Calculated properties

an O vacancy with 2 N in place of 2 O beside it near the interface of orthorhombic HfO2(100) on amorphous SiO2 (in o-HfO₂, 0.7 Å away from interface 1) was studied in HSE06 (remark: one site in one model; a metastable level; involves a charge at which two N have bonded as N2 or its anion; includes a wider rearrangement of the stack; its depth differs with its charge; this method missed its lab check), where its ε(+6/+5) above the valence band of orthorhombic-phase HfO₂ equals 1.81 eV.